Task: estimate the r2SCAN+rVV10 result for the band of the O-H stretch of OH bonded to Ru and Si (one mode per cell) at the reacting site before the step O-Ru(C5H5)* + H2O → O-Ru(OH)* + CpH (earlier: RuCp2 binds at O-H and loses Cp as CpH) on α-cristobalite SiO2(101) with 4.9 single silanols per nm² (1.6 nm² cell) (remark: such values missed their lab check in r2SCAN+rVV10).
Answer: vibrational frequency in the harmonic approximation 3787 cm⁻¹, anharmonic wavenumber estimated from a Morse potential 3602 cm⁻¹ and harmonic wavenumber with deuterium substituted for hydrogen 2756 cm⁻¹

Q: What does RPBE at r2SCAN's lattice give for P on N's site next to a vacancy of N in wurtzite GaN (P63mc) (charge -1, Cs symmetry, local vibrational mode: the 2nd highest of 3, in a phonon gap) (remark: its lab check passed, but had no case like this)?
A: The vibrational frequency in the harmonic approximation is 435 cm⁻¹.

Task: estimate the rev-vdW-DF2 result for the band of the antisymmetric C-H stretch of CH3 bonded to C (6 modes per cell) at the reacting site after the step N-H* + Hf(NEtMe)4 → N-Hf(NEtMe)3* + HNEtMe on Si(100)-(2×1), with one NH2 and one H on each dimer, and every NH2 on the same side of the row (1.2 nm² cell) (remark: the product may have lower forms).
Answer: mean harmonic wavenumber weighted by IR intensity 2998 cm⁻¹

Q: What does rev-vdW-DF2 give for the band of the O-H stretch of OH bonded to Al (4 modes per cell) at the reacting site before the step O-H* + HfCl4 → O-HfCl3* + HCl on hydroxylated α-Al2O3(1-102), with 4.1 terminal OH and 4.1 bridging OH per nm² (1.2 nm² cell) (remark: such values missed their lab check in r2SCAN+rVV10)?
A: The mean harmonic wavenumber weighted by IR intensity is 3731 cm⁻¹.

Task: estimate the PBEsol at r2SCAN's lattice result for C$_\text{O}$ in polar orthorhombic HfO$_{2}$ (Pca2$_{1}$) (charge +3, at a 4-fold site of O, C1 symmetry, local vibrational mode: the highest of 2) (remark: its lab check passed, but had no case like this).
Answer: vibrational frequency in the harmonic approximation 1041 cm⁻¹